Calculated properties

Q: What does GW (G0W0@HSE06) give for MgAu₂SiS₃Se (Cm)?
A: The calculated direct gap Eg,dir is 2.664 eV and the optical transition energy (median) is 6.368 eV.

Q: What does HSE give for Cd2Zn4S2TeSe3 (Cm) (+1% uniaxial strain along [001])?
A: The calculated direct gap Eg,dir is 1.717 eV, the energy difference ΔE with respect to the unstrained lattice is 0.442 meV/atom and the longitudinal stress in uniaxial tension (+) or compression (−) is 0.673 GPa.

Q: What does SOGGA11-X give for Bi₂Ca₄O (I4/mmm) (biaxially strained by +4.5% in the (100) plane, cell otherwise fixed)?
A: The calculated direct gap Eg,dir is 2.627 eV.

Task: estimate the HSE06+D3 result for AsH4Br (P4/nmm) (on the lattice of PH4Br).
Answer: calculated direct gap Eg,dir 5.132 eV

Q: What does DFT-LDA give for As₂O₃ (P6₃mc) (pressurized to 12 GPa)?
A: The calculated direct gap Eg,dir is 1.459 eV.
When As2O3 (monoclinic, P21/c) at ambient pressure is measured, the band gap is 4.0 eV.

Q: What does HSE give for BiNaCs₂ (P6₃/mmc)?
A: The calculated direct gap Eg,dir is 0.542 eV, the G_VRH is 6.18 GPa, the E_VRH is 15.31 GPa, the elastic constant C11 is 20.93 GPa, the elastic constant C12 is 7.49 GPa and the elastic constant C13 is 5.91 GPa.

Task: estimate the DFT-LDA result for AlBNP (C2/m) (pressurized to 5 GPa).
Answer: calculated direct gap Eg,dir 1.467 eV

Q: What does HSE give for C10H14O4Pt (P-1)?
A: The calculated direct gap Eg,dir is 3.637 eV.

Task: estimate the GGA-PBEsol result for C12Cl8AuN5O3 (C2).
Answer: calculated direct gap Eg,dir 0.807 eV

Q: What does revM06 give for SnAg₂SrS₃Se (P1) (+1.5% uniaxial strain parallel to [010])?
A: The calculated direct gap Eg,dir is 3.559 eV.

Task: estimate the HSE12s result for Sn4PbGe3Se2Te6 (Pm).
Answer: calculated direct gap Eg,dir 0.385 eV

Task: estimate the GGA-PBEsol result for Ga₂F₃ (C2/m) (pressurized to 4 GPa).
Answer: calculated direct gap Eg,dir 2.684 eV

Q: What does r²SCAN50 give for Al₃Ga₅AsSb₇ (Pmm2)?
A: The calculated direct gap Eg,dir is 2.943 eV.

Task: estimate the LMBJ result for HfW2O8 (P-3m1) (+2% biaxial strain in the (0001) plane).
Answer: calculated direct gap Eg,dir 4.961 eV

Q: What does v2-sregTM give for ZnCa₂O₃ (P-3m1)?
A: The calculated direct gap Eg,dir is 3.481 eV.

Task: estimate the rev-vdW-DF2 result for Pb₂CdMgO₄ (Pmm2).
Answer: calculated direct gap Eg,dir 1.734 eV

Task: estimate the GGA-PBEsol result for a sheet of Zr3S4Se2.
Answer: calculated direct gap Eg,dir 0.714 eV

Task: estimate the HSE result for orthorhombic NbKO₃ (pressurized to 10 GPa).
Answer: calculated direct gap Eg,dir 4.045 eV

Task: estimate the B1WC result for Ga₂ZnS₄ (P-3m1).
Answer: calculated direct gap Eg,dir 1.725 eV

Q: What does optPBE-vdW give for C₁₀H₁₀Cl₄N₂Pt (C2/m) (pressurized to 1.5 GPa)?
A: The calculated direct gap Eg,dir is 0.804 eV.

Task: estimate the HSE06+D3(BJ) result for CH4N2Te (P21/c).
Answer: calculated direct gap Eg,dir 4.228 eV, G_VRH 4.95 GPa, E_VRH 13.06 GPa and νH 0.318

Q: What does PBE0 give for SnHf₄S₃Se₇ (P3m1) (+1.6% uniaxial strain parallel to [1-100])?
A: The calculated direct gap Eg,dir is 2.586 eV.

Task: estimate the HSE result for Zn₄Mg₂Se₅Te (Cm) (+2% biaxial strain parallel to (100)).
Answer: calculated direct gap Eg,dir 2.033 eV, energy difference ΔE with respect to the unstrained lattice 6.185 meV/atom and half-trace of the in-plane stress tensor (compression negative) 2.014 GPa

Task: estimate the DFT-LDA result for F (Fmmm).
Answer: calculated direct gap Eg,dir 1.046 eV